[r2SCAN+rVV10] K₃BiSe₃ in #198: bulk modulus = 17 GPa
[r2SCAN+rVV10] Sc2S3 in P21/m: bulk modulus = 46 GPa
[DFT (r2SCAN)] Nb₆Ni₁₆Ge₃As₄ in #139: bulk modulus = 217 GPa
[DFT (r2SCAN)] Mg3IrO6 in R-3: bulk modulus = 144 GPa
[DFT (r2SCAN)] NaHf₂TaN₄ in #166: bulk modulus = 174 GPa
[r2SCAN+rVV10] Mg5In4Ga4Se17 in I-4: bulk modulus = 36 GPa
[r2SCAN+rVV10] Rb9Ca5GaBr10F10 in I4: bulk modulus = 29 GPa
[DFT (r2SCAN)] Zr₂CrAl₃ in #166: bulk modulus = 115 GPa
[DFT (r2SCAN)] AlCrO3 in R32: bulk modulus = 246 GPa
[DFT (r2SCAN)] HfMoB₂C in #187: bulk modulus = 285 GPa
[DFT (r2SCAN)] ZrTa₅C₅ in #12: bulk modulus = 286 GPa
[DFT (r2SCAN)] HfRu₈Si₇ in #221: bulk modulus = 269 GPa
[r2SCAN+rVV10] VTe in P4/nmm: bulk modulus = 26 GPa
[DFT (r2SCAN)] HfW3C4 in R3m: bulk modulus = 357 GPa
[DFT (r2SCAN)] La₃AuN in #62: bulk modulus = 75 GPa
[DFT (PBEsol)] Zr₃GeO₈ in #121: bulk modulus = 215 GPa
[DFT (r2SCAN)] Gd4Cr4SiO20 in I41/a: bulk modulus = 107 GPa
[DFT (r2SCAN)] Fe₅Al₄O₂N₃ in #115: bulk modulus = 172 GPa
[DFT (PBEsol)] ErRh3Be2 in Imma: bulk modulus = 168 GPa
[DFT (r2SCAN)] CaBiMgTaO₆ in #4: bulk modulus = 152 GPa
[DFT (r2SCAN)] copper niobate in #71: bulk modulus = 194 GPa
[DFT (r2SCAN)] Ni₆RuPt₅ in #123: bulk modulus = 243 GPa
[r2SCAN+rVV10] Sr₃TeS₂ in #12: bulk modulus = 47 GPa
[DFT (r2SCAN)] LaHf₂N₃ in #164: bulk modulus = 203 GPa
[DFT (r2SCAN)] lithium aluminate in #227: bulk modulus = 170 GPa
[DFT (PBEsol)] bismuth arsenate in #11: bulk modulus = 47 GPa
[r2SCAN+U] BeB2O4 in Cc: bulk modulus = 245 GPa
[DFT (r2SCAN)] ZnSc2GeS6 in P21/c: bulk modulus = 36 GPa
[r2SCAN+rVV10] PtGeS in #198: bulk modulus = 153 GPa
[DFT (r2SCAN)] Mg2Sc2Te5 in P63/mmc: bulk modulus = 27 GPa
[r2SCAN+rVV10] Cs₃Pd₆In₂Sn₄ in #164: bulk modulus = 12 GPa
[DFT (r2SCAN)] Cu₇InAl₆O₁₄ in #176: bulk modulus = 179 GPa